PBEsol run on (110)-oriented fluorite CdF2 surface, 7.7 Å thick (remark: doubtful: it includes the strain energy of another functional's geometry) finished: surface energy = 0.6 J/m2